With DFT-HSE06, we obtain for In_P^× (next to 3 Al and 1 In) in Al3InP2Sb2 (space group P3m1, no. 156) (32-atom cell, from the pure elements) (remark: doubtful: it includes the strain energy of another functional's geometry) a formation enthalpy of 3.10 eV.